Computed values

crystal & symmetry & system & theory & remark & isotropic HFCC of ⁸⁹Y [MHz] & Y-89 axial HFCC b (A∥ = a$_{iso}$ + 2b) [MHz] \\
\hline
cubic yttrium(III) oxide & Ia$\bar{3}$ & yttrium-site antimony (SbY), charge +1, spin 1/2, on the Y site with 6 O at a mean 2.28 Å, about C3 symmetry, nucleus: Y with 6 O at 2.23 to 2.40 Å, 3.52 Å from the atom with the most spin, mean of 3 alike & r2SCAN on HSE06 geometries & this charge is never the stable one; the isotropic part lacks core polarization & -1.97 & -0.19 \\